DFT results

Crystal; Case; Theory; Remark; Relative energy (polar Pca2_1 film = 0) [meV per formula unit]
non-polar Pbcn phase of Hf₀.₅Zr₀.₅O₂; epitaxial constraint: polar phase (101), biaxial strain +2%, orientation of lowest energy for this phase, 1 SQS, Hf₁₆Zr₁₆O₆₄; HSE06 on r²SCAN+rVV10 geometries; not checked against measurements; 15.5